Simulation summary

revPBE run on Pt3NiAl4 (R3), Zn substituting for Ni, 1 in 4 finished: density of states within about 0.4 eV of the Fermi level = 0.151 states/eV per atom
AM05 run on fluorite-type CoSi₂, neutral Coᵢ defect, 24-site supercell finished: density of states within about 0.4 eV of the Fermi level = 0.347 states/eV per atom
DFT (r2SCAN) run on filled skutterudite LaFe₄P₁₂ finished: density of states within about 0.4 eV of the Fermi level = 0.285 states/eV per atom
DFT (PBEsol) run on FeB-type LaSi, In_{Si} defect, 25% In-doped finished: density of states within about 0.4 eV of the Fermi level = 0.859 states/eV per atom
DFT (r2SCAN) run on Hf2CSn MAX phase (P63/mmc), B substituting for C, 1 in 8 finished: density of states within about 0.4 eV of the Fermi level = 0.331 states/eV per atom
BLYP run on trigonal PtPdSi (P31m, trigonal), neutral V_{Si} defect (next to 6 Pd and 3 Pt), 27-site supercell finished: density of states within about 0.4 eV of the Fermi level = 0.352 states/eV per atom
DFT (PBEsol) run on tetragonal Cu₃Au₅ (I4/mmm, tetragonal), neutral V_{Cu} defect (next to 10 Au and 2 Cu), 32-site supercell finished: density of states within about 0.4 eV of the Fermi level = 0.282 states/eV per atom
DFT (PBEsol) run on ε-TiO, Pb_{Ti} defect (6-fold site), 11.1% Pb-doped finished: density of states within about 0.4 eV of the Fermi level = 0.252 states/eV per atom
DFT (PBEsol) run on SrSi2 (P-3m1), As substituting for Si, 1 in 18 finished: density of states within about 0.4 eV of the Fermi level = 0.267 states/eV per atom
DFT (PBEsol) run on rhombohedral TaRu (R3̄m, rhombohedral), Sc_{Ta} defect, 1/16 substitution finished: density of states within about 0.4 eV of the Fermi level = 1.009 states/eV per atom
DFT (PBE) run on β′-TiNi₂Al, neutral V_{Ni} defect, 32-site supercell finished: density of states within about 0.4 eV of the Fermi level = 0.801 states/eV per atom
DFT (PBE) run on rhombohedral SnSiGe₂ (R3m, rhombohedral), B_{Si} defect, 25% B-doped finished: density of states within about 0.4 eV of the Fermi level = 0.150 states/eV per atom